First-principles data

| crystal | symmetry | case | method | result |
|---|---|---|---|---|
| Ta5Co | Cmmm | (100) surface, 9.1 Å film | DFT (r2SCAN) | calculated VBM–CBM gap 0.0 eV |
| Fe2CoCuN | P4/mmm | - | hybrid DFT (HSE06) | maximum spin magnetic moment on a single atom 2.672 Bohr magnetons |